Cs₂S₂O₃·H₂O in No. 12; r²SCAN; avg. Bader charge (Cs) 0.89 e; avg. Bader charge (H) 0.58 e; avg. Bader charge (S) 1.29 e; avg. Bader charge (O) -1.38 e
Ba₂Zn₆Sn₃ in No. 189; r²SCAN; avg. Bader charge (Ba) 1.23 e; avg. Bader charge (Zn) -0.06 e; avg. Bader charge (Sn) -0.70 e
ZrNb₃Co₈ in No. 156; r²SCAN; avg. Bader charge (Zr) 1.47 e; avg. Bader charge (Nb) 0.87 e; avg. Bader charge (Co) -0.51 e
BaSc₂O₄ in No. 63; r²SCAN; avg. Bader charge (Ba) 1.51 e; avg. Bader charge (Sc) 2.06 e; avg. Bader charge (O) -1.41 e
KNa2BN2 in I4/mmm; r²SCAN; avg. Bader charge (K) 0.79 e; avg. Bader charge (Na) 0.83 e; avg. Bader charge (B) 2.08 e; avg. Bader charge (N) -2.26 e
C₄H₃₂N₂O₂₀P₄Zn in No. 2; r2SCAN+rVV10; avg. Bader charge (N) -1.17 e; avg. Bader charge (H) 0.51 e; avg. Bader charge (Zn) 1.44 e; avg. Bader charge (C) -0.45 e; avg. Bader charge (P) 3.65 e; avg. Bader charge (O) -1.41 e
AuSe₃ in No. 62; r2SCAN+rVV10; avg. Bader charge (Au) 0.14 e; avg. Bader charge (Se) -0.05 e
LiTl₂LaCl₆ in No. 14; r2SCAN+rVV10; avg. Bader charge (Li) 0.92 e; avg. Bader charge (Tl) 0.76 e; avg. Bader charge (La) 2.10 e; avg. Bader charge (Cl) -0.76 e